Calculated properties

Cd in fcc Cu: grain-boundary diffusion, Σ9 (221)[1$\bar{1}$0] symmetric tilt | DFT-r2SCAN (remark: this method missed its lab check) | segregation energy relative to the most stable site in bulk Cu (negative = favourable) -0.41 eV